Simulation summary

crystal	system	theory	remark	result
aqueous cleavage of the Si-Si bond of SiF-Si at a corner of a ten-atom cage cut from silicon and capped with H, as on a (111) face (a cluster model of silicon) by F⁻	3 further explicit waters, etchant at 1 mol/L, associative path	ωB97M-V/C-PCM//B3LYP-D4	this method missed its lab check; in ωB97M-V/SMD it lies below a neighboring minimum, so is no barrier from that side	ΔG_TS1 relative to the sum of the isolated reactants (Si–F bond making, T = 25 °C) 35.6 kJ/mol
oxidation by H₂O₂ in water of the Si–Ge bond in SiGe under native oxide (modeled as a Si(OSiH₃)(GeH₃)₂-GeH₃ cluster)	3 further explicit waters, etchant at 1 mol/L, multistep oxidation	LC-ωPBE-D3(BJ)/SMD//B3LYP-D4	this method missed its lab check; in ωB97M-V/SMD it lies below a neighboring minimum, so is no barrier from that side	free energy of TS1 with respect to the isolated reactants at 25 °C (Si–O formation with 2 H transfers) 84.0 kJ/mol